First-principles data

compound & system & theory & peak restoring force F$_{max}$ on MoF [eV/Å] & vertical displacement of MoF at maximum force [angstrom] & MoF exit angle relative to the normal as it clears the surface [°] & E$_∥$ of MoF as it clears the surface [eV] & ro-vibrational KE of MoF upon detachment from the surface [eV] & slab kinetic energy at the moment of MoF escape [eV] \\
\hline
single layer of MoS$_2$, modified by S→F substitution at 1.4 per nm² & recoil ejection of MoF from the surface, collective outward surface-normal recoil of 15.72 eV on MoF with its co-shared ligands, 5 Mo-S and 2 F-Mo substrate bonds, Mo 1.58 Å below the highest atom, 1.40 nm² cell, 0 K, one trajectory & r²SCAN molecular dynamics & 11.65 & 0.68 & 51 & 0.64 & 0.20 & 2.08 \\